compound & system & functional & remark & E$_{bind}$(H) referenced to H interstitial 5.7 Å deep in a-Si$_{3}$N$_{4}$, E$_{F}$ = E$_{C}$ of Al$_{0.25}$Ga$_{0.75}$N, positive for binding [eV] \\
\hline
two-Si-coordinated N dangling bond with extra H near the interface of Si$_{3}$N$_{4}$ and the polar faces of Al$_{0.25}$Ga$_{0.75}$N & 5.4 Å into amorphous Si$_{3}$N$_{4}$ from interface 1 (metal-polar Al$_{0.25}$Ga$_{0.75}$N(0001)/Si$_{3}$N$_{4}$) & HSE & one site in one model; a lower structure may be missing; the defect moves or rebonds away from this site; not checked against measurements & -0.21 \\